a-InGaZnO4 at a low density of 4.75 g/cm³, O atom (bonded to 3 In and 1 Zn; 3.02 Å from the defect) at an O vacancy holding one H (charge +1; as H on metal; the missing O was bonded to 1 In, 1 Ga and 1 Zn; nearest metals In at 2.0 Å, Zn at 2.0 Å, Ga at 3.4 Å, In at 3.6 Å and Zn at 4.1 Å) | r²SCAN (remark: such values missed their lab check; a learned potential made the glass) | ¹⁷O C_Q 2.43 MHz | asymmetry parameter η of the electric field gradient tensor 0.81